Simulation summary

| Compound | Space group | Case | Method | Remark | Result |
|---|---|---|---|---|---|
| M'-type thulium tantalate | - | - | r²SCAN+rVV10 | - | ρ 9.79 g/cm3; decomposition energy ΔE$_{d}$ (compound minus competing phases) -75 meV atom⁻¹ |
| ZrNiSb | Pnma | - | r²SCAN | - | total magnetic moment per atom 0.00 Bohr magnetons per atom |
| triclinic Gd$_{3}$O$_{12}$Y$_{5}$ | P1, triclinic | Sr$_\text{i}$ defect | r²SCAN | - | binding energy of an extra strontium atom to the host lattice -4.19 eV; change in cell volume induced by one extra strontium atom 19.6 Å3; M$_{tot}$(host cell + one Sr atom) − M$_{tot}$(host cell) 0.00 μ_B |
| tetragonal Ni$_{7}$P$_{2}$Zn | I4/mmm, tetragonal | (116) facet | RPBE | - | ΔE$_{ads}$ of undissociated N$_{2}$ at the RPBE level -0.36 eV |
| KCu2VS4 | Ama2 | - | DD-r²SCANH with spin-orbit coupling | - | DD-r²SCANH E$_{g}$(min. direct) − E$_{g}$(fundamental) 0.07 eV |
| SrCa5O6 | C2/m | - | HSE06 | - | calculated direct band gap 5.48 eV |
| BaSn3O4 | P-3m1 | - | r²SCAN | - | modulus of elasticity in shear 8 GPa; elastic modulus 20 GPa |
| Ta11MoSi24 | C2 | (010) surface | r²SCAN | - | surface energy σ 2.41 J m⁻² |
| In3VO6 | R-3 | (12-32) surface | r²SCAN+U | - | surface energy σ 1.21 J m⁻² |
| MgZnGe | P4/nmm | (111) surface | r²SCAN | on (111), C next to Mg, H to Ge | E$_{FS}$(CH$_{4}$ dissociation, adjacent fragments, r²SCAN) 1.31 eV |
| cubic CuLi$_{2}$Sb | F$\bar{4}$3m, cubic | (110) facet | r²SCAN+rVV10 | - | surface energy σ 0.72 J m⁻² |
| monoclinic LaO$_{9}$V$_{3}$ | P2$_{1}$/m, monoclinic | Ti$_\text{V}$ defect | the study of a defect (r²SCAN, against HSE06's band edges) | - | defect formation energy at mid-gap under the most favorable growth conditions 1.78 eV |